compound & symmetry & method & magnetization M [μ_B/atom] \\
\hline
CoCuIr4O8 & #216 & r2SCAN & 0.28 \\
Mn$_2$SiTeO$_7$ & Cm, #8 & PBEsol & 0.73 \\